Simulation summary

r²SCAN gives BaLaBi (#139) a N(E) within ~0.2 eV of E_F of 1.091 states/eV per atom.